Calculated properties

r2SCAN molecular dynamics gives one impact of a neutral 50 eV Ar atom on Si(111), with one H on each top Si atom, after 7.8 exchanges per nm² of H for F (incident along the normal, on a line that passes 1.72 Å from F 1.6 Å above the top and 1.72 Å from Si at the top, slab at 0 K, depths below the host's highest atom, negative above it) (remark: one trajectory, not a mean) an E_kin,slab(t = 0.8 fs) of 0.00 eV, an E_kin,slab(t = 5 fs) of 0.00 eV, an E_kin,slab(t = 9.2 fs) of 0.01 eV, an E_kin,slab(t = 13.4 fs) of 0.19 eV, an E_kin,slab(t = 17.7 fs) of 1.13 eV and an E_kin,slab(t = 22.1 fs) of 2.33 eV.
r2SCAN molecular dynamics gives one impact of a neutral 5 eV O atom on rearranged form of amorphous SiO2 with F (incident along the normal, on a line that passes 0.56 Å from F 1.4 Å below the top and 0.92 Å from Si 2.3 Å below the top, slab at 0 K, depths below the host's highest atom, negative above it) (remark: the total energy wasn't well conserved; one trajectory, not a mean; a learned potential made the glass) an E_kin,slab(t = 72.8 fs) of 1.12 eV, an E_kin,slab(t = 88.6 fs) of 1.52 eV, an E_kin,slab(t = 114.9 fs) of 2.25 eV, an E_kin,slab(t = 139.1 fs) of 1.61 eV, an E_kin,slab(t = 220.1 fs) of 2.03 eV and an E_kin,slab(t = 261.8 fs) of 1.82 eV.
r2SCAN molecular dynamics predicts that one impact of a neutral 50 eV Ar atom on bare (110) face of W (incident at 55° from the normal, on a line that passes 1.28 Å from W at the top and 1.59 Å from W at the top, slab at 0 K, depths below the host's highest atom, negative above it) (remark: one trajectory, not a mean) has an E_kin,slab(t = 102.4 fs) of 1.77 eV and an E_kin,slab(t = 144.1 fs) of 1.55 eV.
r2SCAN molecular dynamics predicts that one impact of a neutral 50 eV Ne atom on fluorinated monoclinic HfO2(-111), with 18.3 F per nm² (incident along the normal, aimed at a point 0.1 Å from the highest Hf atom, on a line that passes 0.54 Å from F 1.8 Å above the top and 0.10 Å from Hf at the top, slab at 0 K, depths below the host's highest atom, negative above it) (remark: one trajectory, not a mean) has an E_kin,slab(t = 0.6 fs) of 0.00 eV, an E_kin,slab(t = 3.6 fs) of 0.00 eV, an E_kin,slab(t = 6.6 fs) of 0.09 eV, an E_kin,slab(t = 10 fs) of 7.41 eV, an E_kin,slab(t = 15.1 fs) of 28.68 eV and an E_kin,slab(t = 20.7 fs) of 22.14 eV.
r2SCAN molecular dynamics predicts that one impact of a neutral 25 eV Ne atom on reconstructed bare β-Si3N4(0001) (incident along the normal, aimed at a point 0.1 Å from the highest Si atom, on a line that passes 0.10 Å from Si 0.6 Å below the top and 1.66 Å from N at the top, slab at 0 K, depths below the host's highest atom, negative above it) (remark: one trajectory, not a mean) has an E_kin,slab(t = 0.8 fs) of 0.00 eV, an E_kin,slab(t = 5 fs) of 0.00 eV, an E_kin,slab(t = 9.3 fs) of 0.01 eV, an E_kin,slab(t = 13.5 fs) of 0.25 eV, an E_kin,slab(t = 17.2 fs) of 4.87 eV and an E_kin,slab(t = 25.2 fs) of 12.54 eV.